Sc6Ru7Ga16 (Fm-3m) | r2SCAN | volume 16.2 Å³/atom
trigonal V$_{3}$SeCl$_{7}$ (P3m1, trigonal), bands: r2scan | r2SCAN | width W of the frontier d bands 1.44 eV | strongest hopping in the frontier d bands 0.431 eV | spread of the frontier d orbitals' levels 0.23 eV
In7SbSe20 (Cm), (100) surface | r2SCAN+rVV10 | surface energy 0.18 J/m2
tetragonal Sr$_{2}$Ga$_{7}$Ge (P4mm, tetragonal) | r2SCAN+rVV10 | density 5.85 g/cm³ | energy above competing phases 20 meV/atom | cohesive energy 3.38 eV/atom | states at Fermi level 0.23 per eV per atom
Sb2OF8 (P2/c) | r2SCAN+rVV10 | net magnetic moment 0.00 μB/atom
monoclinic Hf$_{2}$CoAs (P2$_{1}$/m, monoclinic) | r2SCAN | largest atomic moment 0.78 μB | magnetisation 0.00 T | size of the spin polarisation at Fermi level 0.00 % | lead of parallel spins over the best other order -10 meV per magnetic atom
rhombohedral BaNb$_{2}$V$_{2}$O$_{11}$ (R$\bar{3}$m, rhombohedral) | an optimally tuned hybrid with spin-orbit coupling | calculated band gap 4.02 eV
rhombohedral Bi$_{2}$SbTe (R$\bar{3}$m, rhombohedral) | r2SCAN | volume 32.9 Å³/atom
monoclinic PbTi$_{3}$O$_{7}$ (P2$_{1}$/m, monoclinic) | HSE06 | volume 12.1 Å³/atom
Ta4Cu3 (P6/mmm), (10-12) surface | r2SCAN | work function 4.17 eV
orthorhombic Ti$_{3}$CN$_{2}$ (Immm, orthorhombic) | r2SCAN | density 5.25 g/cm³ | energy above competing phases -1 meV/atom | cohesive energy 6.86 eV/atom | states at Fermi level 0.36 per eV per atom
triclinic WSi$_{8}$As$_{7}$S$_{8}$(01$\bar{1}$) (P1, triclinic) | r2SCAN+rVV10 (remark: may be polar) | surface energy 0.25 J/m2
tetragonal ZnBeGe$_{2}$N$_{4}$ (I$\bar{4}$, tetragonal) | r2SCAN | density 5.59 g/cm³ | energy above competing phases 38 meV/atom | cohesive energy 4.54 eV/atom
tetragonal BeCdGe$_{2}$As$_{4}$ (I$\bar{4}$, tetragonal) | r2SCAN+rVV10 | calculated least direct gap 0.76 eV
tetragonal CaRu$_{2}$As$_{2}$ (I4/mmm, tetragonal) | r2SCAN | formation energy -0.74 eV/atom
Bi17In6AlO36 (P1) | DD-r2SCANH with spin-orbit coupling | calculated band gap 3.40 eV
HoClF2 (Pnma), (210) surface | r2SCAN+rVV10 (remark: 4f levels left out) | semilocal ionisation energy 8.28 eV | semilocal electron affinity 2.44 eV
orthorhombic YAlO$_{3}$ (yttrium monoaluminate) (Pnma, orthorhombic) | HSE06 | calculated least direct gap 7.36 eV | calculated band gap with spin-orbit coupling 7.34 eV
monoclinic AgCuSe$_{2}$ (P2$_{1}$/c, monoclinic) | r2SCAN | net magnetic moment 0.00 μB/atom
BiIn17Al6O36 (P1) | r2SCAN | volume 12.0 Å³/atom
Sb3AsS6 (Pmc21), Ge on As's site | the study of a defect (r2SCAN+rVV10, against HSE06's band edges) | defect's formation energy in mid-gap, under the growth that favours it 0.53 eV
BaGeMoO6 (Fddd) | HSE06 | net magnetic moment 0.00 μB/atom
trigonal CaCe$_{2}$P$_{3}$(10$\bar{1}$2) (P$\bar{3}$m1, trigonal) | r2SCAN (remark: on (10−12), N next to Ce, H to P) | energy of NH3's fragments side by side in r2SCAN 0.06 eV
AlAsO4 (I-4), (110) surface | r2SCAN (remark: may be polar) | surface energy 1.35 J/m2
Hf3Co2Zn3 (Cmcm), (021) surface | r2SCAN (remark: perhaps lowered by a distortion) | surface energy 1.65 J/m2
orthorhombic YInS$_{3}$ (P2$_{1}$2$_{1}$2$_{1}$, orthorhombic) | HSEsol | formation energy -1.49 eV/atom
tetragonal HfCuGeAs (P4/nmm, tetragonal) | r2SCAN | bulk modulus 130 GPa
orthorhombic GaAsO$_{4}$ (gallium(III) arsenate) (C222$_{1}$, orthorhombic) | HSE06 | calculated least direct gap 5.40 eV | calculated band gap with spin-orbit coupling 5.40 eV
orthorhombic LiCaN (Pnma, orthorhombic) | r2SCAN | Fröhlich coupling α of the electrons 0.89 | binding of the electrons' large polaron 58.1 meV | mass of the electrons' large polaron 0.378 mₑ | Fröhlich coupling α of the holes 2.69 | binding of the holes' large polaron 180.8 meV | mass of the holes' large polaron 4.993 mₑ
tetragonal HfAg (P4/nmm, tetragonal) | r2SCAN | shear modulus 54 GPa | Young's modulus 143 GPa
tetragonal Cs$_{2}$SnTe$_{5}$ (I4/mcm, tetragonal) | r2SCAN | density 5.12 g/cm³ | energy above competing phases 1 meV/atom | cohesive energy 2.68 eV/atom
tetragonal WO$_{3}$ (tungstia) (P4/nmm, tetragonal) | HSE06 | calculated least direct gap 1.74 eV; vs experiment: WO3 (P21/c): smallest direct gap = 3.5 eV (direct optical gap, photoelectrochemical)